Computed values

an O vacancy with 2 N in place of 2 O beside it near the interface of orthorhombic HfO2(100) on amorphous SiO2 (0.7 Å into the orthorhombic HfO2 from interface 1) was studied in DFT-HSE06 (remark: one site in one model; involves a charge at which two N have bonded as N2 or its anion; the defect moves or rebonds away from this site; this method missed its lab check), where its isotropic part of the 14N hyperfine tensor at the atom with the largest spin, charge state +3 equals 19.7 MHz.
interstitial O near the interface of Al2SiO5 on GaN(0001) (1.3 Å into the GaN from interface 2, the N face, (000-1), of GaN against Al2SiO5, bonded to 4 Ga at charge +2, bonded to 3 Ga at charge -2) was studied in DFT-HSE06 (remark: one site in one model; this method missed its lab check), where its isotropic part of the 14N hyperfine tensor at the atom with the largest spin, charge state +1 equals 39.4 MHz.
Within DFT-HSE06, missing O atom with N added, near the boundary of amorphous Al2O3 on amorphous InGa3Zn2O8 (0.7 Å into the amorphous Al2O3 from interface 1) (remark: one site in one model; this method missed its lab check) is found to have an isotropic part of the 14N hyperfine tensor at the atom with the largest spin, charge state +4 of 46.4 MHz.
Within DFT-HSE06, an Al vacancy near the pseudomorphic Al0.25Ga0.75N/GaN(0001) interface (1.0 Å into the Al0.25Ga0.75N from interface 2, the N face, (000-1), of GaN against Al0.25Ga0.75N, at a site bonded to 4 N) (remark: one site in one model; the defect moves or rebonds away from this site; this method missed its lab check) is found to have an isotropic part of the 14N hyperfine tensor at the atom with the largest spin, charge state +2 of 66.0 MHz.
Within DFT-HSE06, a Ga vacancy near the interface between HfO2 and GaN(0001) (4.2 Å into the GaN from interface 2, the N face, (000-1), of GaN against HfO2, at a site bonded to 4 N) (remark: one site in one model; the defect moves or rebonds away from this site; this method missed its lab check) is found to have an isotropic part of the 14N hyperfine tensor at the atom with the largest spin, charge state +4 of 33.0 MHz.
an interface-adjacent O interstitial in the Al2O3/Al0.25Ga0.75N(0001) heterostructure (4.8 Å into the Al0.25Ga0.75N from interface 1, the Ga face, (0001), of Al0.25Ga0.75N against Al2O3, bonded to 2 Al + 2 Ga at charge +2, bonded to 3 Al at charge -2) was studied in DFT-HSE06 (remark: one site in one model; the defect moves or rebonds away from this site; this method missed its lab check), where its isotropic part of the 14N hyperfine tensor at the atom with the largest spin, charge state +2 equals 13.4 MHz.
Within DFT-HSE06, a V_O + NH complex near the a-Al2O3/a-SiO2 interface (1.2 Å into the amorphous Al2O3 from interface 1) (remark: one site in one model; the passivant doesn't stay bonded at the defect; this method missed its lab check) is found to have an isotropic part of the 14N hyperfine tensor at the atom with the largest spin, charge state +1 of 23.1 MHz.
N3≡Ga• + SH near the polar-face Si3N4/GaN interface (0.6 Å into the GaN from interface 1, the Ga face, (0001), of GaN against Si3N4) was studied in DFT-HSE06 (remark: one site in one model; this method missed its lab check), where its isotropic part of the 14N hyperfine tensor at the atom with the largest spin, charge state +1 equals 49.8 MHz.
Within DFT-HSE06, a V_O–NH complex near the a-SiO2/β-Ga2O3(-201) interface (1.0 Å into the β-Ga2O3 from interface 1) (remark: one site in one model; the passivant doesn't stay bonded at the defect; this method missed its lab check) is found to have an isotropic part of the 14N hyperfine tensor at the atom with the largest spin, charge state +4 of 31.1 MHz.
N on O's site with added H near the interface of amorphous Al2O3 on β-Ga2O3(-201) (1.1 Å into the β-Ga2O3 from interface 1) was studied in DFT-HSE06 (remark: one site in one model; the passivant doesn't stay bonded at the defect; its depth differs with its charge; this method missed its lab check), where its isotropic part of the 14N hyperfine tensor at the atom with the largest spin, charge state +1 equals 33.3 MHz.